{"formula": "Co₂Fe(110)", "sg": "C2/m, monoclinic", "case": "t_film = 10.2 Å", "xc": "GGA-PBEsol", "magnetic moment [μB per atom]": 2.07}
{"formula": "Ga₄SSe₃", "sg": "C2/m, monoclinic", "xc": "r2SCAN+D3(BJ)", "mean spacing of the layers [Å]": 8.000}
{"formula": "Sc4FeGa3", "sg": "P4/mmm", "case": "(110) surface, 4.5 Å film", "xc": "r2SCAN+rVV10", "density of states within about 0.2 eV of the Fermi level [states/eV per atom]": 0.672}
{"formula": "LuO₄V", "sg": "C2/c, monoclinic", "case": "Ru on the Lu site (Ru_Lu), substituted fraction x = 1/4", "xc": "vdW-DF-cx", "remark": "doubtful: it includes the strain energy of another functional's geometry", "substitution energy [eV]": 9.73}